Simulation summary

transition-state theory with Eckart tunneling on r²SCAN-D4//ωB97X-D3(BJ) gives the gas-phase reaction Hf(CH3O)(MeCp)2(CH3) + Si(NH2)4 → Hf(MeCp)2(CH3)(NH2) + Si(NH2)3(OCH3) (second reactant: a molecular model of an amino group; surface modeled: silicon nitride) (remark: not checked against measurements) a common logarithm of the high-pressure limiting rate coefficient in cm³ molecule⁻¹ s⁻¹ at 100 °C of -23.6, a common logarithm of the high-pressure limiting rate coefficient in cm³ molecule⁻¹ s⁻¹ at 200 °C of -22.1, a common logarithm of the high-pressure limiting rate coefficient in cm³ molecule⁻¹ s⁻¹ at 300 °C of -21.1 and a common logarithm of the high-pressure limiting rate coefficient in cm³ molecule⁻¹ s⁻¹ at 400 °C of -20.4.
transition-state theory with Eckart tunneling on r²SCAN-D4//ωB97X-D3(BJ) predicts that the gas-phase protolysis TiCpCl3 + HCOOH → Ti(HCOO)CpCl2 + HCl (remark: the same calculation in ωB97M-V missed its lab check on rates) has a common logarithm of the high-pressure limiting rate coefficient in cm³ molecule⁻¹ s⁻¹ at 100 °C of -18.8, a common logarithm of the high-pressure limiting rate coefficient in cm³ molecule⁻¹ s⁻¹ at 200 °C of -18.2, a common logarithm of the high-pressure limiting rate coefficient in cm³ molecule⁻¹ s⁻¹ at 300 °C of -17.7 and a common logarithm of the high-pressure limiting rate coefficient in cm³ molecule⁻¹ s⁻¹ at 400 °C of -17.4.
transition-state theory with Eckart tunneling on ωB97M-V//ωB97X-D3(BJ) predicts that the gas-phase ligand exchange Mo(CH2CHCH2)Cp(CO)2 + Si2H6 → MoHCp(CO)2 + CH2CHCH2SiH2SiH3 (remark: not checked against measurements) has a common logarithm of the high-pressure limiting rate coefficient in cm³ molecule⁻¹ s⁻¹ at 100 °C of -37.9, a common logarithm of the high-pressure limiting rate coefficient in cm³ molecule⁻¹ s⁻¹ at 200 °C of -33.1, a common logarithm of the high-pressure limiting rate coefficient in cm³ molecule⁻¹ s⁻¹ at 300 °C of -29.9 and a common logarithm of the high-pressure limiting rate coefficient in cm³ molecule⁻¹ s⁻¹ at 400 °C of -27.7.
transition-state theory with Eckart tunneling on ωB97M-V//ωB97X-D3(BJ) predicts that the gas-phase reaction MoO2Br2 + Si(NH2)(OSiH3)3 → MoO2(NHSi(OSiH3)3)Br + HBr (second reactant: a molecular model of an amino group on oxide; surface modeled: silicon oxynitride) (remark: not checked against measurements; another of the model's groups binds in the highest saddle, which may lie too low) has a common logarithm of the high-pressure limiting rate coefficient in cm³ molecule⁻¹ s⁻¹ at 100 °C of -23.4, a common logarithm of the high-pressure limiting rate coefficient in cm³ molecule⁻¹ s⁻¹ at 200 °C of -22.2, a common logarithm of the high-pressure limiting rate coefficient in cm³ molecule⁻¹ s⁻¹ at 300 °C of -21.4 and a common logarithm of the high-pressure limiting rate coefficient in cm³ molecule⁻¹ s⁻¹ at 400 °C of -20.7.
transition-state theory with Eckart tunneling on ωB97M-V//ωB97X-D3(BJ) gives the homogeneous gas-phase protolytic reaction between MoOF<sub>4</sub> and HCl producing MoOClF<sub>3</sub> and HF (remark: this method missed its lab check on rates; part of the path wasn't followed, so the barrier may be higher) a common logarithm of the high-pressure limiting rate coefficient in cm³ molecule⁻¹ s⁻¹ at 100 °C of -20.2, a common logarithm of the high-pressure limiting rate coefficient in cm³ molecule⁻¹ s⁻¹ at 200 °C of -18.7, a common logarithm of the high-pressure limiting rate coefficient in cm³ molecule⁻¹ s⁻¹ at 300 °C of -17.7 and a common logarithm of the high-pressure limiting rate coefficient in cm³ molecule⁻¹ s⁻¹ at 400 °C of -16.9.
transition-state theory with Eckart tunneling on ωB97M-V//ωB97X-D3(BJ) gives the homogeneous gas-phase protolytic reaction between GeCl<sub>4</sub> and N<sub>2</sub>H<sub>4</sub> producing GeCl<sub>3</sub>NHNH<sub>2</sub> and HCl (remark: this method missed its lab check on rates) a common logarithm of the high-pressure limiting rate coefficient in cm³ molecule⁻¹ s⁻¹ at 100 °C of -21.3, a common logarithm of the high-pressure limiting rate coefficient in cm³ molecule⁻¹ s⁻¹ at 200 °C of -19.8, a common logarithm of the high-pressure limiting rate coefficient in cm³ molecule⁻¹ s⁻¹ at 300 °C of -18.8 and a common logarithm of the high-pressure limiting rate coefficient in cm³ molecule⁻¹ s⁻¹ at 400 °C of -18.0.
transition-state theory with Eckart tunneling on r²SCAN-D4//ωB97X-D3(BJ) predicts that the silyl-transfer reaction MoF<sub>5</sub> + SiH<sub>4</sub> → Mo(SiH<sub>3</sub>)F<sub>4</sub> + HF in the gas phase (remark: not checked against measurements) has a common logarithm of the high-pressure limiting rate coefficient in cm³ molecule⁻¹ s⁻¹ at 100 °C of -30.5, a common logarithm of the high-pressure limiting rate coefficient in cm³ molecule⁻¹ s⁻¹ at 200 °C of -26.9, a common logarithm of the high-pressure limiting rate coefficient in cm³ molecule⁻¹ s⁻¹ at 300 °C of -24.4 and a common logarithm of the high-pressure limiting rate coefficient in cm³ molecule⁻¹ s⁻¹ at 400 °C of -22.7.
transition-state theory with Eckart tunneling on PBE0-D3(BJ)//ωB97X-D3(BJ) gives the gas-phase protolysis HfF4 + HI → HfF3I + HF (remark: the same calculation in ωB97M-V missed its lab check on rates) a common logarithm of the high-pressure limiting rate coefficient in cm³ molecule⁻¹ s⁻¹ at 100 °C of -16.1, a common logarithm of the high-pressure limiting rate coefficient in cm³ molecule⁻¹ s⁻¹ at 200 °C of -15.4, a common logarithm of the high-pressure limiting rate coefficient in cm³ molecule⁻¹ s⁻¹ at 300 °C of -14.9 and a common logarithm of the high-pressure limiting rate coefficient in cm³ molecule⁻¹ s⁻¹ at 400 °C of -14.5.
transition-state theory with Eckart tunneling on CCSD(T)//ωB97X-D3(BJ) gives the gas-phase abstraction reaction of H atoms with InF<sub>3</sub> to give InF<sub>2</sub> and HF (remark: this method's rates of abstraction were about tenfold off measurements; overstated, as the saddle lies below the reactants; its basis overbinds saddles with such heavy atoms, so the barrier is probably too low) a common logarithm of the high-pressure limiting rate coefficient in cm³ molecule⁻¹ s⁻¹ at 100 °C of -11.5, a common logarithm of the high-pressure limiting rate coefficient in cm³ molecule⁻¹ s⁻¹ at 200 °C of -11.2, a common logarithm of the high-pressure limiting rate coefficient in cm³ molecule⁻¹ s⁻¹ at 300 °C of -11.0 and a common logarithm of the high-pressure limiting rate coefficient in cm³ molecule⁻¹ s⁻¹ at 400 °C of -10.9.
transition-state theory with Eckart tunneling on ωB97M-V//ωB97X-D3(BJ) predicts that the gas-phase protolysis Si(CH3)3(N(CH3)2) + HCl → SiCl(CH3)2(N(CH3)2) + CH4 (remark: this method missed its lab check on rates) has a common logarithm of the high-pressure limiting rate coefficient in cm³ molecule⁻¹ s⁻¹ at 100 °C of -31.7, a common logarithm of the high-pressure limiting rate coefficient in cm³ molecule⁻¹ s⁻¹ at 200 °C of -28.0, a common logarithm of the high-pressure limiting rate coefficient in cm³ molecule⁻¹ s⁻¹ at 300 °C of -25.5 and a common logarithm of the high-pressure limiting rate coefficient in cm³ molecule⁻¹ s⁻¹ at 400 °C of -23.8.
transition-state theory with Eckart tunneling on PBE0-D3(BJ)//ωB97X-D3(BJ) gives gas-phase abstraction from TiCl<sub>4</sub> by SiCl<sub>3</sub> to form TiCl<sub>3</sub> and SiCl<sub>4</sub> (remark: not checked against measurements; overstated, as the saddle lies below the reactants) a common logarithm of the high-pressure limiting rate coefficient in cm³ molecule⁻¹ s⁻¹ at 100 °C of -14.2, a common logarithm of the high-pressure limiting rate coefficient in cm³ molecule⁻¹ s⁻¹ at 200 °C of -14.4, a common logarithm of the high-pressure limiting rate coefficient in cm³ molecule⁻¹ s⁻¹ at 300 °C of -14.5 and a common logarithm of the high-pressure limiting rate coefficient in cm³ molecule⁻¹ s⁻¹ at 400 °C of -14.6.
transition-state theory with Eckart tunneling on PW6B95-D3(BJ)//ωB97X-D3(BJ) gives the gas-phase oxidative addition Pt(PF3)3 + HCl → PtHCl(PF3)3 (remark: the same calculation in ωB97M-V missed its lab check on rates; may be far slower at low pressure) a common logarithm of the high-pressure limiting rate coefficient in cm³ molecule⁻¹ s⁻¹ at 100 °C of -21.7, a common logarithm of the high-pressure limiting rate coefficient in cm³ molecule⁻¹ s⁻¹ at 200 °C of -20.0, a common logarithm of the high-pressure limiting rate coefficient in cm³ molecule⁻¹ s⁻¹ at 300 °C of -18.8 and a common logarithm of the high-pressure limiting rate coefficient in cm³ molecule⁻¹ s⁻¹ at 400 °C of -18.0.
transition-state theory with Eckart tunneling on PBE0-D3(BJ)//ωB97X-D3(BJ) predicts that the gas-phase silylation CuI + Si2H6 → Cu(SiH3) + SiH3I (remark: not checked against measurements; overstated, as the saddle lies below the reactants) has a common logarithm of the high-pressure limiting rate coefficient in cm³ molecule⁻¹ s⁻¹ at 100 °C of -13.2, a common logarithm of the high-pressure limiting rate coefficient in cm³ molecule⁻¹ s⁻¹ at 200 °C of -12.6, a common logarithm of the high-pressure limiting rate coefficient in cm³ molecule⁻¹ s⁻¹ at 300 °C of -12.5 and a common logarithm of the high-pressure limiting rate coefficient in cm³ molecule⁻¹ s⁻¹ at 400 °C of -12.5.
transition-state theory with Eckart tunneling on PBE0-D3(BJ)//ωB97X-D3(BJ) predicts that the gas-phase oxidative-addition pathway from RhCl(PF3)2 + H2 to RhH2Cl(PF3)2 (remark: the same calculation in ωB97M-V missed its lab check on rates; in ωB97M-V at 300 °C it's limited by collisions, so only an upper bound; overstated, as the saddle lies below the reactants; may be far slower at low pressure) has a common logarithm of the high-pressure limiting rate coefficient in cm³ molecule⁻¹ s⁻¹ at 100 °C of -8.8, a common logarithm of the high-pressure limiting rate coefficient in cm³ molecule⁻¹ s⁻¹ at 200 °C of -8.9, a common logarithm of the high-pressure limiting rate coefficient in cm³ molecule⁻¹ s⁻¹ at 300 °C of -9.2 and a common logarithm of the high-pressure limiting rate coefficient in cm³ molecule⁻¹ s⁻¹ at 400 °C of -9.5.
transition-state theory with Eckart tunneling on CCSD(T)//ωB97X-D3(BJ) gives gas-phase H<sub>2</sub>O activation by Co(CH<sub>2</sub>CHCH<sub>2</sub>)(CO)<sub>2</sub> through oxidative addition to yield CoH(CH<sub>2</sub>CHCH<sub>2</sub>)(OH)(CO)<sub>2</sub> (remark: the same calculation in ωB97M-V missed its lab check on rates; a large T1 diagnostic; may be far slower at low pressure; its basis overbinds saddles with such heavy atoms, so the barrier is probably too low) a common logarithm of the high-pressure limiting rate coefficient in cm³ molecule⁻¹ s⁻¹ at 100 °C of -32.3, a common logarithm of the high-pressure limiting rate coefficient in cm³ molecule⁻¹ s⁻¹ at 200 °C of -28.3, a common logarithm of the high-pressure limiting rate coefficient in cm³ molecule⁻¹ s⁻¹ at 300 °C of -25.7 and a common logarithm of the high-pressure limiting rate coefficient in cm³ molecule⁻¹ s⁻¹ at 400 °C of -23.8.
transition-state theory with Eckart tunneling on PBE0-D3(BJ)//ωB97X-D3(BJ) predicts that the metathesis reaction CrO<sub>2</sub>Cl<sub>2</sub> + Si<sub>2</sub>H<sub>6</sub> → CrH(O)<sub>2</sub>Cl + SiH<sub>3</sub>SiH<sub>2</sub>Cl in the gas phase (remark: not checked against measurements) has a common logarithm of the high-pressure limiting rate coefficient in cm³ molecule⁻¹ s⁻¹ at 100 °C of -27.1, a common logarithm of the high-pressure limiting rate coefficient in cm³ molecule⁻¹ s⁻¹ at 200 °C of -24.4, a common logarithm of the high-pressure limiting rate coefficient in cm³ molecule⁻¹ s⁻¹ at 300 °C of -22.6 and a common logarithm of the high-pressure limiting rate coefficient in cm³ molecule⁻¹ s⁻¹ at 400 °C of -21.3.
transition-state theory with Eckart tunneling on CCSD(T)//ωB97X-D3(BJ) predicts that the homogeneous gas-phase protolytic reaction between PtCl2(CO)2 and HI producing PtClI(CO)2 and HCl (remark: the same calculation in ωB97M-V missed its lab check on rates; its basis overbinds saddles with such heavy atoms, so the barrier is probably too low) has a common logarithm of the high-pressure limiting rate coefficient in cm³ molecule⁻¹ s⁻¹ at 100 °C of -20.9, a common logarithm of the high-pressure limiting rate coefficient in cm³ molecule⁻¹ s⁻¹ at 200 °C of -19.3, a common logarithm of the high-pressure limiting rate coefficient in cm³ molecule⁻¹ s⁻¹ at 300 °C of -18.2 and a common logarithm of the high-pressure limiting rate coefficient in cm³ molecule⁻¹ s⁻¹ at 400 °C of -17.4.
transition-state theory with Eckart tunneling on ωB97M-V//ωB97X-D3(BJ) gives gas-phase CH<sub>3</sub>CH<sub>2</sub>I activation by CuCl through oxidative addition to yield Cu(C<sub>2</sub>H<sub>5</sub>)ClI (remark: this method missed its lab check on rates; a lower saddle may exist; needs a change of spin, so may be far slower; may be far slower at low pressure; the pair may be trapped as a complex; a path in another spin may be far faster; backside and radical paths weren't searched) a log10 of the HPL rate coefficient (cm³ molecule⁻¹ s⁻¹) on the triplet PES at 100 °C of -41.6, a log10 of the HPL rate coefficient (cm³ molecule⁻¹ s⁻¹) on the triplet PES at 200 °C of -35.5, a log10 of the HPL rate coefficient (cm³ molecule⁻¹ s⁻¹) on the triplet PES at 300 °C of -31.5 and a log10 of the HPL rate coefficient (cm³ molecule⁻¹ s⁻¹) on the triplet PES at 400 °C of -28.6.
transition-state theory with Eckart tunneling on PBE0-D3(BJ)//ωB97X-D3(BJ) predicts that the addition reaction WOCl<sub>4</sub> + BH<sub>3</sub> → WH(BH<sub>2</sub>O)Cl<sub>4</sub> in the gas phase (remark: not checked against measurements; may be far slower at low pressure) has a common logarithm of the high-pressure limiting rate coefficient in cm³ molecule⁻¹ s⁻¹ at 100 °C of -12.4, a common logarithm of the high-pressure limiting rate coefficient in cm³ molecule⁻¹ s⁻¹ at 200 °C of -12.5, a common logarithm of the high-pressure limiting rate coefficient in cm³ molecule⁻¹ s⁻¹ at 300 °C of -12.5 and a common logarithm of the high-pressure limiting rate coefficient in cm³ molecule⁻¹ s⁻¹ at 400 °C of -12.5.
transition-state theory with Eckart tunneling on r²SCAN-D4//ωB97X-D3(BJ) predicts that the gas-phase ligand exchange AlH(CH3)2 + BCl3 → AlH(CH3)Cl + BCl2CH3 (remark: not checked against measurements; overstated, as the saddle lies below the reactants) has a common logarithm of the high-pressure limiting rate coefficient in cm³ molecule⁻¹ s⁻¹ at 100 °C of -15.2, a common logarithm of the high-pressure limiting rate coefficient in cm³ molecule⁻¹ s⁻¹ at 200 °C of -15.1, a common logarithm of the high-pressure limiting rate coefficient in cm³ molecule⁻¹ s⁻¹ at 300 °C of -14.9 and a common logarithm of the high-pressure limiting rate coefficient in cm³ molecule⁻¹ s⁻¹ at 400 °C of -14.8.
transition-state theory with Eckart tunneling on ωB97M-V//ωB97X-D3(BJ) predicts that the metathesis reaction SiCl<sub>4</sub> + SiH<sub>3</sub>N(CH<sub>3</sub>)<sub>2</sub> → SiCl<sub>3</sub>N(CH<sub>3</sub>)<sub>2</sub> + SiH<sub>3</sub>Cl in the gas phase (remark: not checked against measurements; part of the path wasn't followed, so the barrier may be higher) has a common logarithm of the high-pressure limiting rate coefficient in cm³ molecule⁻¹ s⁻¹ at 100 °C of -25.8, a common logarithm of the high-pressure limiting rate coefficient in cm³ molecule⁻¹ s⁻¹ at 200 °C of -23.7, a common logarithm of the high-pressure limiting rate coefficient in cm³ molecule⁻¹ s⁻¹ at 300 °C of -22.3 and a common logarithm of the high-pressure limiting rate coefficient in cm³ molecule⁻¹ s⁻¹ at 400 °C of -21.3.
transition-state theory with Eckart tunneling on PW6B95-D3(BJ)//ωB97X-D3(BJ) predicts that the gas-phase reaction MoOF4 + SiCl(OSiH3)3 → MoOClF3 + SiF(OSiH3)3 (second reactant: a molecular model of a chloride; surface modeled: silica) (remark: not checked against measurements) has a common logarithm of the high-pressure limiting rate coefficient in cm³ molecule⁻¹ s⁻¹ at 100 °C of -24.3, a common logarithm of the high-pressure limiting rate coefficient in cm³ molecule⁻¹ s⁻¹ at 200 °C of -22.6, a common logarithm of the high-pressure limiting rate coefficient in cm³ molecule⁻¹ s⁻¹ at 300 °C of -21.5 and a common logarithm of the high-pressure limiting rate coefficient in cm³ molecule⁻¹ s⁻¹ at 400 °C of -20.6.
transition-state theory with Eckart tunneling on PBE0-D3(BJ)//ωB97X-D3(BJ) predicts that the addition reaction VOCl<sub>3</sub> + SiH<sub>4</sub> → VH(SiH<sub>3</sub>O)Cl<sub>3</sub> in the gas phase (remark: not checked against measurements; may be far slower at low pressure) has a common logarithm of the high-pressure limiting rate coefficient in cm³ molecule⁻¹ s⁻¹ at 100 °C of -27.0, a common logarithm of the high-pressure limiting rate coefficient in cm³ molecule⁻¹ s⁻¹ at 200 °C of -24.1, a common logarithm of the high-pressure limiting rate coefficient in cm³ molecule⁻¹ s⁻¹ at 300 °C of -22.1 and a common logarithm of the high-pressure limiting rate coefficient in cm³ molecule⁻¹ s⁻¹ at 400 °C of -20.8.
transition-state theory with Eckart tunneling on ωB97M-V//ωB97X-D3(BJ) predicts that the silyl-transfer reaction InCl<sub>3</sub> + SiH<sub>4</sub> → In(SiH<sub>3</sub>)Cl<sub>2</sub> + HCl in the gas phase (remark: not checked against measurements) has a common logarithm of the high-pressure limiting rate coefficient in cm³ molecule⁻¹ s⁻¹ at 100 °C of -32.4, a common logarithm of the high-pressure limiting rate coefficient in cm³ molecule⁻¹ s⁻¹ at 200 °C of -28.2, a common logarithm of the high-pressure limiting rate coefficient in cm³ molecule⁻¹ s⁻¹ at 300 °C of -25.4 and a common logarithm of the high-pressure limiting rate coefficient in cm³ molecule⁻¹ s⁻¹ at 400 °C of -23.4.
transition-state theory with Eckart tunneling on PW6B95-D3(BJ)//ωB97X-D3(BJ) gives the gas-phase oxidative addition Co(CH2CHCH2)(CO)2 + H2 → CoH2(CH2CHCH2)(CO)2 (remark: the same calculation in ωB97M-V missed its lab check on rates; may be far slower at low pressure) a common logarithm of the high-pressure limiting rate coefficient in cm³ molecule⁻¹ s⁻¹ at 100 °C of -19.0, a common logarithm of the high-pressure limiting rate coefficient in cm³ molecule⁻¹ s⁻¹ at 200 °C of -17.6, a common logarithm of the high-pressure limiting rate coefficient in cm³ molecule⁻¹ s⁻¹ at 300 °C of -16.6 and a common logarithm of the high-pressure limiting rate coefficient in cm³ molecule⁻¹ s⁻¹ at 400 °C of -15.9.
transition-state theory with Eckart tunneling on PBE0-D3(BJ)//ωB97X-D3(BJ) predicts that the silyl-transfer reaction WF<sub>6</sub> + SiH<sub>4</sub> → W(SiH<sub>3</sub>)F<sub>5</sub> + HF in the gas phase (remark: not checked against measurements) has a common logarithm of the high-pressure limiting rate coefficient in cm³ molecule⁻¹ s⁻¹ at 100 °C of -41.2, a common logarithm of the high-pressure limiting rate coefficient in cm³ molecule⁻¹ s⁻¹ at 200 °C of -35.1, a common logarithm of the high-pressure limiting rate coefficient in cm³ molecule⁻¹ s⁻¹ at 300 °C of -31.1 and a common logarithm of the high-pressure limiting rate coefficient in cm³ molecule⁻¹ s⁻¹ at 400 °C of -28.2.
transition-state theory with Eckart tunneling on PW6B95-D3(BJ)//ωB97X-D3(BJ) predicts that the gas-phase reaction Hf(CH3)2Cp2 + SiH3NHSiH3 → Hf(N(SiH3)2)(CH3)2Cp + CpH (second reactant: a molecular model of an imide bridge; surface modeled: silicon nitride) (remark: not checked against measurements) has a common logarithm of the high-pressure limiting rate coefficient in cm³ molecule⁻¹ s⁻¹ at 100 °C of -34.0, a common logarithm of the high-pressure limiting rate coefficient in cm³ molecule⁻¹ s⁻¹ at 200 °C of -30.3, a common logarithm of the high-pressure limiting rate coefficient in cm³ molecule⁻¹ s⁻¹ at 300 °C of -27.8 and a common logarithm of the high-pressure limiting rate coefficient in cm³ molecule⁻¹ s⁻¹ at 400 °C of -26.0.
transition-state theory with Eckart tunneling on CCSD(T)//ωB97X-D3(BJ) predicts that the gas-phase protolysis BBr3 + N2H4 → BBr2NHNH2 + HBr (remark: the same calculation in ωB97M-V missed its lab check on rates; overstated, as the saddle lies below the reactants; its basis overbinds saddles with such heavy atoms, so the barrier is probably too low) has a common logarithm of the high-pressure limiting rate coefficient in cm³ molecule⁻¹ s⁻¹ at 100 °C of -12.5, a common logarithm of the high-pressure limiting rate coefficient in cm³ molecule⁻¹ s⁻¹ at 200 °C of -12.9, a common logarithm of the high-pressure limiting rate coefficient in cm³ molecule⁻¹ s⁻¹ at 300 °C of -13.1 and a common logarithm of the high-pressure limiting rate coefficient in cm³ molecule⁻¹ s⁻¹ at 400 °C of -13.2.
transition-state theory with Eckart tunneling on r²SCAN-D4//ωB97X-D3(BJ) gives the gas-phase reaction HfI4 + Si(NH2)4 → Hf(NH2)I3 + SiI(NH2)3 (second reactant: a molecular model of an amino group; surface modeled: silicon nitride) (remark: not checked against measurements; the pair has a much lower bound form, so the molecule may stay on the site instead; another of the model's groups binds in the highest saddle, which may lie too low; overstated, as the saddle lies below the reactants; the pair may be trapped as a complex) a common logarithm of the high-pressure limiting rate coefficient in cm³ molecule⁻¹ s⁻¹ at 100 °C of -11.2, a common logarithm of the high-pressure limiting rate coefficient in cm³ molecule⁻¹ s⁻¹ at 200 °C of -11.3, a common logarithm of the high-pressure limiting rate coefficient in cm³ molecule⁻¹ s⁻¹ at 300 °C of -12.1 and a common logarithm of the high-pressure limiting rate coefficient in cm³ molecule⁻¹ s⁻¹ at 400 °C of -12.7.
transition-state theory with Eckart tunneling on PW6B95-D3(BJ)//ωB97X-D3(BJ) gives the gas-phase reaction CoCp(CO)2 + Si(CH3)(OSiH3)3 → Co(CH3)(CO)2 + Si(OSiH3)3(cyclo[CHCHCHCHCH]) (second reactant: a molecular model of a methyl; surface modeled: a low-k organosilicate) (remark: not checked against measurements; needs a change of spin, so may be far slower) a log10 of the HPL rate coefficient (cm³ molecule⁻¹ s⁻¹) on the triplet PES at 100 °C of -50.1, a log10 of the HPL rate coefficient (cm³ molecule⁻¹ s⁻¹) on the triplet PES at 200 °C of -42.9, a log10 of the HPL rate coefficient (cm³ molecule⁻¹ s⁻¹) on the triplet PES at 300 °C of -38.1 and a log10 of the HPL rate coefficient (cm³ molecule⁻¹ s⁻¹) on the triplet PES at 400 °C of -34.7.
transition-state theory with Eckart tunneling on CCSD(T)//ωB97X-D3(BJ) predicts that the gas-phase reaction of CuI with SiH<sub>3</sub> to give atomic copper and SiH<sub>3</sub>I (remark: not checked against measurements; overstated, as the saddle lies below the reactants; its basis overbinds saddles with such heavy atoms, so the barrier is probably too low) has a common logarithm of the high-pressure limiting rate coefficient in cm³ molecule⁻¹ s⁻¹ at 100 °C of -9.4, a common logarithm of the high-pressure limiting rate coefficient in cm³ molecule⁻¹ s⁻¹ at 200 °C of -9.4, a common logarithm of the high-pressure limiting rate coefficient in cm³ molecule⁻¹ s⁻¹ at 300 °C of -9.5 and a common logarithm of the high-pressure limiting rate coefficient in cm³ molecule⁻¹ s⁻¹ at 400 °C of -9.8.
transition-state theory with Eckart tunneling on r²SCAN-D4//ωB97X-D3(BJ) predicts that the gas-phase reaction MoOF4 + SiF(OH)(OSiH3)2 → Mo(OSiF(OSiH3)2)(OH)F4 (second reactant: a molecular model of a silanol beside a fluoride; surface modeled: silica) (remark: not checked against measurements) has a common logarithm of the high-pressure limiting rate coefficient in cm³ molecule⁻¹ s⁻¹ at 100 °C of -25.1, a common logarithm of the high-pressure limiting rate coefficient in cm³ molecule⁻¹ s⁻¹ at 200 °C of -23.4, a common logarithm of the high-pressure limiting rate coefficient in cm³ molecule⁻¹ s⁻¹ at 300 °C of -22.2 and a common logarithm of the high-pressure limiting rate coefficient in cm³ molecule⁻¹ s⁻¹ at 400 °C of -21.4.